First-principles data

As1 Cd1 Cs2 K2 P1 (space group R-3m, rhombohedral), R-3m chemical order, 100% hetero-pairs | PET-OMAD-S (machine-learned potential) | vt (polycrystal): 1.300 km/s | Debye temperature from elastic constants: 126.4 K
Hf4C3Se (space group Cmmm) | r2SCAN | theoretical energy gap: 0.00 eV
Ge1 Hf2 O8 Si1 (space group I-4, tetragonal), (001)-plane biaxial strain: +0.5% | PBEsol | conduction-band effective mass: 1.22 mₑ
Br1 Cl2 Li2 Rb1 (space group Immm, orthorhombic), -1.6% strain applied along the [010] axis | LDA | ΔE vs. the undeformed cell: 0.649 meV per atom | uniaxial stress (tension positive): -0.550 GPa